crystal  system  theory  remark  reaction energy with the products still adsorbed, referenced to the separated reactants [eV]  energy of the separated products relative to the separated reactants [eV]
amorphous SiO$_2$ surface with an OH density of 4.1 nm⁻²  reaction [C6H4N3]* + Mo(CO)6 → [C6H4N3]Mo(CO)5* + CO at a full inhibitor layer of benzotriazole (bound by benzotriazole + OH* → C6H4N3* + H2O; 2.1 per nm²), simulation cell cross-section 1.45 nm²  ωB97M-V//r2SCAN+rVV10  not checked against measurements; one patch of a glass that a learned potential made; the slab has a lower form  -0.28  -0.10